Simulation summary

At the r2SCAN ΔSCF on HSE06 geometries level, a Zr atom (bonded to 6 O at 2.03 to 2.49 Å; 3.9 Å from the defect's centre; 6.0 Å into the amorphous Hf0.5Zr0.5O2 from the interface) at interstitial H (charge +2; spin moment 1 μB; 5.0 Å into the amorphous Hf0.5Zr0.5O2 from the interface) in a stack of amorphous SiO2 capped with amorphous Hf0.5Zr0.5O2 (remark: atoms' shifts narrowly missed their lab check; one small model of the interface; the mean of any spin-split line) shows a core-level Zr 3d binding-energy shift (relative to the mean line inside the amorphous Hf0.5Zr0.5O2 without the defect) of 0.48 eV.
At the r2SCAN+rVV10 level, the reaction SbH3(g) → SbH2* + H* (dissociative adsorption) at the two atoms of the upper terrace's last dimer (bare Si and bare Si) on otherwise H-covered Si(001)-2×1 with rebonded SB steps (4.73 nm² cell) (remark: not checked against measurements) shows an adsorption energy before reaction (negative if bound) of -0.33 eV and a reaction energy (from the separated reactants to the product) of -2.62 eV.
At the HISS level, a Zn-on-Ti substitution in anatase TiO2 (net spin 2 μB at charge +2 and 1 μB at charge +1) (remark: the same atoms are lower as another defect; the host also self-traps holes; such values missed their lab check) shows a vertical photoionization energy (hole release from charge +2) of 2.79 eV.
At the DFT-r2SCAN level, an O atom (bonded to 4 Zn; 3.19 Å from the defect) at an O vacancy holding one H (charge +1; as H on metal; the missing O was bonded to 1 In and 2 Zn; nearest metals Zn at 1.7 Å, Zn at 1.9 Å, In at 2.2 Å, Zn at 3.3 Å and Zn at 3.5 Å) in a-InZnO (In:Zn = 1:1) (remark: such values missed their lab check; a learned potential made the glass) shows a quadrupole coupling C_Q of ¹⁷O of -2.41 MHz and a field-gradient asymmetry η of 0.81.
According to DFT-HSE06, a C vacancy near the interface of Al2O3 on 4H-SiC(0001) (1.4 Å into the 4H-SiC from interface 1, the Si face, (0001), of 4H-SiC against Al2O3, at a site bonded to 4 Si) (remark: one site in one model; a metastable level; the defect moves or rebonds away from this site; not converged with the cell's size; this method missed its lab check; includes rebonding) has a vertical level above valence band of 4H-SiC (charge +4 to +3) of 2.25 eV, a relaxation energy after the vertical transition (charge +4 to +3) of 1.92 eV and a mass-weighted displacement ΔQ between the charge states (+4/+3) of 4.4 amu^½ Å.
At the PBEsol ΔSCF on r2SCAN+rVV10 geometries level, a surface O atom (bonded to Si, and to Sb of the adsorbate; 0.4 Å below the adsorbate-free surface's top heavy atom) beside the adsorbed product of the step O-SbCl2* + Sb(SiMe3)3 → O-SbCl(Sb(SiMe3)2)* + SiMe3Cl (earlier: SbCl3 binds at O-H and loses Cl as HCl) on α-cristobalite SiO2 (101) with silanol number α_OH = 4.9 nm⁻² (single silanols) (coverage 0.61 per nm²) (remark: its lab check passed, but had no case like this; the product may have lower forms; less sure, as electrons probably drifted into a level that the hole pulls down) shows a core-level O 1s binding energy (from the vacuum level of the adsorbate-free surface, calibrated to one measured line) of 536.73 eV and a core-level O 1s binding-energy shift (relative to the substrate's own line) of -1.21 eV.
According to DFT-r2SCAN, Cl on O's site next to Y on Zr's site in monoclinic ZrO2 (P21/c) (in its lowest form at each charge) (remark: not checked against measurements) has a transition level above valence band (0/-1) of 4.14 eV, a pressure coefficient of the transition level's height above the valence band (0/-1) of 19 meV/GPa and a pressure coefficient of the transition level's depth below the conduction band (0/-1) of -19 meV/GPa.
According to PBE0-D3(BJ)//ωB97X-D3(BJ), the oxidative addition [Rh(Me-amd)(CO)2] + HI → [RhH(Me-amd)I(CO)2] in the gas phase (Me-amd: N,N'-dimethylacetamidinate) (remark: the same calculation in ωB97M-V missed its lab check on activation energies) has an activation enthalpy at 298 K (from separated reactants, singlet path) of -0.5 kJ/mol.
According to ωB97M-V/SMD//B3LYP-D4, the reaction in which H2SO5 in water oxidizes the silicon–germanium bond of the SiGe model cluster SiH2(OH)-GeH3 (3 further explicit waters, etchant at 1 mol/L, its parts already together, multistep oxidation) (remark: this method missed its lab check) has an electronic energy of the reactant complex relative to the separated reactants of -33.4 kJ/mol, an electronic energy of the intermediate relative to the separated reactants (adduct) of -5.3 kJ/mol, an electronic energy of the second transition state relative to the separated reactants (Si-O forms, Ge-O forms, Si-Ge breaks, O-O breaks and H transfer) of 31.2 kJ/mol and an electronic energy of the product complex relative to the separated reactants of -518.9 kJ/mol.
At the optB88-vdW//rev-vdW-DF2 level, the reaction H2O2* → OOH* + H* on Mo(110) precovered with 1.1 PhMe per nm² (1.75 nm² cell) (remark: the same calculation in rev-vdW-DF2 missed its lab check on clean surfaces' barriers; only an estimate, as no saddle converged; a reactant or product has no intact minimum) shows an energy of the transition state relative to the gas-phase reactant of -0.83 eV.
According to rev-vdW-DF2, SiH(CH3)3(ads) → Si(CH3)3(ads) + H(ads) on Ir(111) at a CH3 precoverage of 7.8 nm⁻² (1.03 nm² cell) (remark: the barrier may be too high, as the path starts above the reactants' lowest state; the layer rearranges into a higher form than its reference, and a lower one may exist) has a Si-H distance in the transition state (breaking bond) of 1.78 Å, a magnitude of the transition state's imaginary frequency (rigid slab) of 109 cm-1, a net Bader charge on the adsorbate in the transition state of 0.19 e and a zero-point correction to the forward barrier of 0.02 eV.
At the detailed balance with unit sticking on rev-vdW-DF2 level, Al(EtCp)I2 adsorbed on Al-terminated Ni2Al3(10-11) (remark: this method missed its lab check on binding energies; an adsorbate's ring lies on the surface, and has nearly left its metal; some starts fell apart, so it may be short-lived) shows a log10 of the desorption rate constant in s⁻¹ (200 °C) of -12.8, a log10 of the desorption rate constant in s⁻¹ (300 °C) of -7.4 and a log10 of the desorption rate constant in s⁻¹ (400 °C) of -3.6.